- Hf₀.₅Zr₀.₅O₂ + 6.25 at.% Ho (cation basis), orthorhombic Pbca, antipolar, with 1.56% of O sites empty to balance the dopant charge, zero external stress, random alloy modelled by one Hf₁₅Zr₁₅Ho₂O₆₃ SQS: r²SCAN+rVV10 Ho effective coordination number 6.4, mean bond length at Ho sites 2.257 Å, Hf effective coordination number 6.8, mean bond length at Hf sites 2.133 Å, Zr effective coordination number 6.7, mean bond length at Zr sites 2.146 Å